| crystal | space group | case | theory | remark | result |
|---|---|---|---|---|---|
| amorphous InGaZnO4 of low density (4.75 g/cm³) | - | Ga atom (bonded to 4 O; 3.57 Å from the defect) at interstitial H (charge -1; as H on metal; nearest metals Ga at 1.6 Å, In at 2.6 Å, Zn at 2.7 Å, In at 3.4 Å and Ga at 3.6 Å) | DFT (r2SCAN) | such values missed their lab check; a learned potential made the glass; usually not the lowest form at this charge; the sign means little, as η is near 1 | quadrupole coupling C_Q of ⁷¹Ga -13.0 MHz; field-gradient asymmetry η 0.92 |
| α-cristobalite SiO2(101) terminated by 4.9 non-geminal single silanol groups per nm² | - | reaction O-MoCl4* + BEt3 → O-MoEtCl3* + BEt2Cl (ligand swap with a co-reactant; following O-H* + MoCl5 → O-MoCl4* + HCl; the grafted Mo is bonded to one O of the surface), 1.63 nm² surface cell | transition-state theory on rev-vdW-DF2//r2SCAN+rVV10 | not checked against measurements | log10 of the rate constant of crossing the barrier in s⁻¹ (from the adsorbed state, 100 °C) 1.9; log10 of the rate constant of crossing the barrier in s⁻¹ (from the adsorbed state, 200 °C) 3.8; log10 of the rate constant of crossing the barrier in s⁻¹ (from the adsorbed state, 300 °C) 4.9; log10 of the rate constant of crossing the barrier in s⁻¹ (from the adsorbed state, 400 °C) 5.8 |
| porous carbon-doped oxide (SiCOH) with a methyl-to-silicon ratio of 2:3 (Si27C18O45H54 supercell) | - | one NH3 molecule | r2SCAN+rVV10 | not checked against measurements; the glass is a bond-switching model; in some cells what the saddle joins is unconfirmed, or one of the path's saddles is unconfirmed, so the barrier may be too low, or a lower path may be missing, or the top is approximate, as no saddle converged | barrier to permeation (highest point of the easiest path through the glass, relative to the free gas, median over 5 cells) -0.22 eV; barrier to permeation with zero-point energy (highest point of the easiest path through the glass, relative to the free gas, median over 5 cells) -0.19 eV; barrier to diffusion (highest point of the easiest path through the glass, relative to the lowest site, median over 5 cells) 0.19 eV; barrier to diffusion with zero-point energy (highest point of the easiest path through the glass, relative to the lowest site, median over 5 cells) 0.18 eV |
| one K atom on free-standing monolayer 1H-WS2 with two neighbouring S vacancies in the upper face | - | - | RPBE on r2SCAN+rVV10 geometries | not checked against measurements | barrier to pass through the sheet from where it lands (from above) 10.26 eV; barrier to pass through the sheet from where it lands (from below) 10.38 eV |
| gaseous GeF2I2 | - | name: difluorodiiodogermane | ωB97M-V//ωB97X-D3(BJ) | - | change in the cation's energy on relaxing from the neutral's geometry -0.38 eV; change in the anion's energy on relaxing from the neutral's geometry -1.27 eV |
| Ar–Ag pair (neutral atoms, isolated) | - | lowest state found, classical two-body scattering using the repulsive portion of V(R), COM collision energy | scalar-relativistic CCSD(T) | not checked against measurements | momentum-transfer cross section (at 100 eV) 4.04 Å²; momentum-transfer cross section (at 300 eV) 2.45 Å²; momentum-transfer cross section (at 1000 eV) 1.32 Å²; momentum-transfer cross section (at 3000 eV) 0.648 Å² |
| m-HfO2 | - | Au dopant on a Hf site, charge 0, spin 1/2, about C1 symmetry, nucleus: O with 2 Hf at 2.07 to 2.10 Å and 1 O at 2.36 Å, with the most spin | hybrid DFT (HSE06) | this charge is never the stable one | net p spin on the atom (in its PAW sphere) 0.639 electrons |
| HfOF2 in amorphous form | - | reaction Hf(hfac)4* → Hf vacancy + Hf(hfac)4(g) at a top Hf atom (originally bonded to 6 F), 1.39 nm² surface cell | r2SCAN+rVV10 | not checked against measurements; a state may be metastable; crowded by its periodic images; one site of one small amorphous model | desorption energy of the etch product 2.29 eV |
| an isolated pair of neutral Ti and Mn atoms | - | lowest electronic state found, relative to the separate atoms | scalar-relativistic ωB97M-V | not checked against measurements | interaction energy (1.8 Å apart) 0.757 eV |
| wurtzite GaN | P63mc | P on N's site next to interstitial Ga, charge +1 | DFT (r2SCAN) | - | Bader charge of Ga (one atom 1.2 Å from the defect's centre) 0.70 e; Bader charge of Ga (one atom 2.1 Å from the defect's centre) 1.44 e; Bader charge of Ga (mean over 2 atoms 2.3 Å from the defect's centre) 1.46 e; Bader charge of N (mean over 2 atoms 2.5 Å from the defect's centre) -1.63 e; Bader charge of N (one atom 2.9 Å from the defect's centre) -1.60 e; Bader charge of N (one atom 3.0 Å from the defect's centre) -1.60 e |
| gaseous AlOCl⁻ | - | doublet, anion of: chlorooxoaluminium | ωB97X-D3(BJ) | - | harmonic wavenumber (mode 1 of 3 in ascending order) 197 cm-1; harmonic wavenumber (mode 2 of 3 in ascending order) 384 cm-1; harmonic wavenumber (mode 3 of 3 in ascending order) 990 cm-1 |
| single Ta atom on free-standing monolayer 1H-WSe2 with a V_WSe3 vacancy complex (one W and three neighbouring Se, cut from the upper face) | - | - | HSE06+rVV10 on r2SCAN+rVV10 geometries | the same calculation in r2SCAN+rVV10 missed its lab check | binding energy (at its deepest site, against the free atom, positive if bound) 9.62 eV; energy relative to the free atom (at the transition state for passing through) -9.09 eV; energy relative to an adatom on the pristine sheet (at its deepest site) -7.77 eV; energy relative to an adatom on the pristine sheet (at the transition state for passing through) -7.24 eV |